formula & symmetry & system & method & remark & result \\
\hline
hexagonal TiB₂ & P6/mmm & substitutional Ni on the Ti site, chemical-potential range limited by precipitation of the pure elements or by vacancies forming spontaneously, without other compounds as competing phases & RPBE on r2SCAN geometries & not checked against measurements; may not be converged with the cell's size & defect formation energy of dissolved Ni, Ti-rich chemical potentials, bulk Ni reference 4.37 eV; defect formation energy of dissolved Ni, B-rich chemical potentials, bulk Ni reference 1.26 eV \\
densified non-crystalline SiO₂ & - & one Xe atom, deepest energy well in a single cell, centered 2.77 Å from the closest atom of the undisturbed matrix, with a closest contact of 3.00 Å between Xe and O & PBE0-D3(BJ) on r2SCAN+rVV10 geometries & not checked against measurements; the glass is a bond-switching model & solution energy (relative to the free gas, negative if bound) 0.77 eV \\